Calculated properties

BiIn3Te4 (I4/mmm, tetragonal), (105) facet by r²SCAN+rVV10 → work function 4.31 eV
praseodymium disilicide (I41/amd, tetragonal), (110) facet by r2SCAN → work function 3.71 eV
Sc3TiN4 (Cmmm), (201) surface by r2SCAN → work function 2.49 eV
HfNi4Si2 (P42/mnm, tetragonal), (111) facet, without spin polarization by r2SCAN → work function 4.32 eV
TiGaAlGe (P4/nmm, tetragonal), (112) facet by LDA → work function 4.52 eV
Zn2PtO4 (Cm), (010) surface by r²SCAN+rVV10 → work function 6.18 eV
Hf3Bi2 (I4/mmm), (001) surface by optB86b-vdW → work function 4.62 eV
Mg3Pt (Pm-3m, cubic), (110) facet by r2SCAN → work function 3.17 eV
MgZrRh2 (P4/mmm, tetragonal), (102) facet by r2SCAN → work function 4.05 eV
PaIrSi (F-43m, cubic), (100) facet by r2SCAN → work function 3.70 eV
Ta5GaSi3 (Pnma), (100) surface by r2SCAN → work function 4.18 eV
Ru4ZnSi3 (P4/mmm, tetragonal), (001) facet by r2SCAN → work function 4.44 eV
ScTaGe (P4/nmm, tetragonal), (001) facet by r2SCAN → work function 2.60 eV
YCdGaGe (P-3m1, trigonal), (11-23) facet by r2SCAN → work function 4.07 eV
ZrTiBi (I4/mmm, tetragonal), (110) facet by r²SCAN+rVV10 → work function 3.31 eV
Y3Zr2Sn3 (P63/mcm, hexagonal), (0001) facet by r2SCAN → work function 3.17 eV